We ran r²SCAN on HSE06 geometries on the H$_{\mathrm{i}}$–H$_{\mathrm{i}}$ center in MgO (charge +1, spin 1/2, about D2h symmetry, nucleus: Mg with 6 O at 2.06 to 2.14 Å and 1 H at 2.31 Å, 2.14 Å from the atom with the most spin, mean of 4 alike) (remark: this charge is never the stable one; the isotropic part lacks core polarization) and found that its ²⁵Mg isotropic hyperfine coupling constant is 0.96 MHz and its ²⁵Mg axial hyperfine parameter b (A∥ = a + 2b) is -0.13 MHz.